* In2CuAg in Pm: PBEsol (remark: doubtful) mean Fermi velocity 10.29 10⁵ m/s
* kesterite Cu2ZnSnSe4 in I-4, at 6 GPa: evGW0@r2SCAN calculated smallest direct gap 0.487 eV; vs experiment: Cu2ZnSnSe4 (kesterite, I-4) at ambient pressure: band gap = 1.0 eV (approximate value)
* Cs2Sn2Cl5I in Amm2, -1% isotropic strain within the (001) plane: mBEEF energy relative to the unstrained cell 1.556 meV/atom, mean in-plane stress, positive in tension -0.558 GPa
* ZrNbAlC in P-3m1: SevenNet-0 (machine-learned potential) bulk modulus 130 GPa